Calculated properties

Compound & Space group & System & Method & Phonon resistivity ρ_ph perpendicular to c at T = 300 K [μΩ-cm] & e-ph resistivity at 300 K (I ∥ c) [μΩ-cm] & Dimensionless electron–phonon coupling λ_el-ph & Electronic mean free path at T = 300 K [nm] & experiment \\
\hline
rock-salt YS & Fm-3m & +0.8% biaxial strain in the (001) plane & PBEsol & 22.05 & 19.98 & 0.641 & 4.745 & - \\
trigonal Ta2Si & No. 164 & - & PBEsol & 23.93 & 36.19 & 0.508 & 6.096 & Ta2Si (C16, I4/mcm): resistivity = 124 μΩ cm; Ta2Si (I4/mcm): resistivity = 124 μΩ cm (293 K) \\